DFT results

crystal & symmetry & system & theory & surface energy σ [J/m^2] \\
\hline
NdAl3C3 (0001) & P63/mmc, #194 & - & DFT-r2SCAN & 1.74 \\
ScNi3Cu2 & R3m & (21-31) surface, no spin & DFT-r2SCAN & 2.14 \\